DFT results

Task: estimate the HSE06 (VASP, on relaxed structures, force limit: 0.015) result for the silicon atom hopping along the O-Si⁴⁺-O linkage in model C of the amorphous SiO2 network (around site 33, Si-O-Si bond angles of 126° and 155°).
Answer: E_final − E_initial for the jump 0.200 eV

Task: estimate the r²SCAN (VASP, on a learned potential's structure) result for the H jump between two O neighbors of Si⁴⁺ at a thick (001) Si/SiO2 interface (structure D, charge state +1, around site 16, Si-O-Si = 131° and 139°).
Answer: E_final − E_initial for the jump 0.460 eV

Task: estimate the HSE06 (CP2K, on relaxed structures, mesh: 1) result for the phosphorus jump along Si(IV)-O-Si(IV) in amorphous SiO2 model A (across bridge 28, Si-O-Si bond angle of 140°).
Answer: E_final − E_initial for the jump 0.210 eV

Q: What does HSE06 (VASP, on a learned potential's structure, cutoff ev: 600, fock grid: Normal, mesh: 3) give for the S hop along Si²⁺-O-Si³⁺ at Si(111)/SiO2 (interface model A, across site 12, ∠Si-O-Si = 135°)?
A: The E_final − E_initial for the jump is 0.240 eV.

Task: estimate the HSE06 result for the Si⁰–Si²⁺–O diffusion pathway for germanium at the interface between (110) silicon and SiO2 (model A, entry 12: Si–Si = 2.35 Å, Si–O–Si = 137°).
Answer: E_final − E_initial for the jump -0.03 eV